Calculated properties

crystal	space group	system	theory	remark	result
SrZn₂AsSb	P3m1, #156	-	PET-OMAD-S (machine-learned potential)	-	volume 24.1 Å³ per atom
HfSnO₄	I4₁md, #109	-	PBEsol	-	volume 12.3 Å³ per atom
TiNbGe₄	F222, #22	(110) surface plane, 4.4 Å thick layer	MACE-MPA-0 (machine-learned potential)	-	surface energy 1.20 J/m²
Si₆BiGe₅	P1, #1	middle pair	PBEsol	doubtful	interaction energy of the pair (negative for attraction) -0.196 eV